Computed values

Formula, Symmetry, Case, Method, Remark, Result
YHBrI, "P-3m1, #164", "2D slab, 3-layer slab", HSE06+D3, -, vertical distance between the top and bottom atoms 19.13 Å; average interlayer distance d 7.564 Å
germanium(II) telluride, -, "neutral Ge monovacancy in a sheet, 36-atom supercell", r2SCAN, -, vertical distance between the top and bottom atoms 4.926 Å; mean outward displacement of first-shell atoms from the defect site -0.016 Å; largest atomic shift in the host crystal 0.108 Å
FeNb2S6, -, "neutral S monovacancy (site 2 of 3) in a sheet, 27-atom supercell", PBEsol, -, vertical distance between the top and bottom atoms 3.730 Å; mean outward displacement of first-shell atoms from the defect site 0.119 Å; largest atomic shift in the host crystal 0.399 Å
TaSSe, -, "neutral Se vacancy in a sheet, 36-atom cell", r2SCAN, -, vertical distance between the top and bottom atoms 3.321 Å; mean outward displacement of first-shell atoms from the defect site 0.399 Å; largest atomic shift in the host crystal 0.991 Å
copper metagermanate, -, "neutral Cu monovacancy in a sheet, 30-atom supercell", r2SCAN, not the ground state, vertical distance between the top and bottom atoms 6.307 Å; mean outward displacement of first-shell atoms from the defect site 0.165 Å; largest atomic shift in the host crystal 0.280 Å
AlPSiS, -, "neutral antisite Si on the Al sublattice in a sheet, 48-atom supercell", r2SCAN, -, vertical distance between the top and bottom atoms 4.547 Å; mean outward displacement of first-shell atoms from the defect site -0.092 Å; largest atomic shift in the host crystal 0.129 Å
cesium tetrahydridoborate, -, "(001) slab, roughly 14 angstroms thick, using the ordered phase's crystallographic axes, outermost hydrogen atoms replaced by fluorine", PBEsol, -, vertical distance between the top and bottom atoms 12.27 Å; substituent–host nearest-neighbor distance in the film 1.424 Å
elemental iron, -, "(0001) slab, roughly 8 Å in thickness, outermost Fe sites occupied by Ni", PBEsol, -, vertical distance between the top and bottom atoms 6.148 Å; substituent–host nearest-neighbor distance in the film 2.430 Å
Sn2PtS6, -, "neutral Sn monovacancy in a sheet, 27-atom supercell", HSE06, -, vertical distance between the top and bottom atoms 3.628 Å; mean outward displacement of first-shell atoms from the defect site -0.299 Å; largest atomic shift in the host crystal 0.814 Å
InSbSeTe2, -, "neutral Se monovacancy in a sheet, 35-atom supercell", HSE06, -, vertical distance between the top and bottom atoms 7.106 Å; mean outward displacement of first-shell atoms from the defect site 0.022 Å; largest atomic shift in the host crystal 0.404 Å
CuC4N2H4Cl2, -, "neutral Cl monovacancy in a sheet, 26-atom supercell", r2SCAN, -, vertical distance between the top and bottom atoms 4.137 Å; mean outward displacement of first-shell atoms from the defect site 0.279 Å; largest atomic shift in the host crystal 1.091 Å
HfTi2Te6, -, "neutral Ti monovacancy in a sheet, 36-atom supercell", r2SCAN, -, vertical distance between the top and bottom atoms 3.443 Å; mean outward displacement of first-shell atoms from the defect site 0.062 Å; largest atomic shift in the host crystal 0.089 Å
H3OBr, "R3m, #160", "2D slab, 1-layer", HSE06+D3, -, vertical distance between the top and bottom atoms 1.105 Å; lattice parameter a 4.953 Å
SnTeS4, -, "neutral Sn monovacancy in a sheet, 36-atom supercell", r2SCAN, -, vertical distance between the top and bottom atoms 3.248 Å; mean outward displacement of first-shell atoms from the defect site 0.144 Å; largest atomic shift in the host crystal 0.373 Å
diantimony trisulfide, -, "neutral S monovacancy (3-fold site) in a sheet, 30-atom supercell", PBEsol, -, vertical distance between the top and bottom atoms 4.970 Å; mean outward displacement of first-shell atoms from the defect site -0.163 Å; largest atomic shift in the host crystal 0.511 Å
CuC3NH4I, "P-1, #2", "2D slab, 1-layer", HSE06+D3, -, vertical distance between the top and bottom atoms 5.268 Å; lattice parameter a 4.236 Å; unit cell dimension b 9.013 Å
InGa2Te3, -, "neutral antisite Ga on the Te sublattice (site 6 of 6) in a sheet, 36-atom supercell", PBEsol, -, vertical distance between the top and bottom atoms 5.707 Å; mean outward displacement of first-shell atoms from the defect site -0.308 Å; largest atomic shift in the host crystal 0.539 Å
RhMn3Te8, -, "neutral antisite Rh on the Mn sublattice in a sheet, 36-atom supercell", PBEsol, -, vertical distance between the top and bottom atoms 3.425 Å; mean outward displacement of first-shell atoms from the defect site 0.016 Å; largest atomic shift in the host crystal 0.243 Å
InSiTe3, -, "neutral Te monovacancy in a sheet, 30-atom supercell", r2SCAN, -, vertical distance between the top and bottom atoms 3.909 Å; largest atomic shift in the host crystal 0.479 Å
Hf3TiSe8, -, "neutral Hf monovacancy (site 2 of 2) in a sheet, 36-atom supercell", r2SCAN, -, vertical distance between the top and bottom atoms 3.223 Å; mean outward displacement of first-shell atoms from the defect site 0.063 Å; largest atomic shift in the host crystal 0.174 Å
Ge2SeTe, "Pmc21, #26", "2D slab, 2-layer slab", r2SCAN+rVV10, doubtful: the cell's symmetry or starting geometry may have kept it from a lower structure, vertical distance between the top and bottom atoms 8.832 Å
InAsS3, -, "neutral S vacancy (next to 1 As and 2 In) in a sheet, 20-atom cell", r2SCAN, -, vertical distance between the top and bottom atoms 6.660 Å; mean outward displacement of first-shell atoms from the defect site -0.207 Å; largest atomic shift in the host crystal 0.744 Å
germanium(II) sulfide, -, "N substituting for S in a sheet, 3.7% N-doped", r2SCAN, -, vertical distance between the top and bottom atoms 1.513 Å; mean dopant–neighbour distance over the 3 closest atoms 1.953 Å; relative variation of the area per atom -1.002 %
Hf2SnS5Se, -, "neutral antisite Se on the S sublattice (site 2 of 5) in a sheet, 27-atom supercell", HSE06, -, vertical distance between the top and bottom atoms 3.236 Å; mean outward displacement of first-shell atoms from the defect site 0.016 Å; largest atomic shift in the host crystal 0.059 Å